DFT results

Within DFT-PBEsol, trigonal HfCrCN (No. 156) is found to have a D(E) averaged from about 0.4 eV below to about 0.4 eV above EF of 0.525 states/eV per atom, a spin polarization near the Fermi level of 54.82 % and a largest local spin magnetic moment μ_spin of 2.031 Bohr magnetons.
orthorhombic MoTiW2Si4 (No. 25) was studied in DFT-r2SCAN, where its unit-cell parameter a equals 3.152 angstrom, its b equals 7.365 angstrom and its c-axis length equals 10.19 angstrom.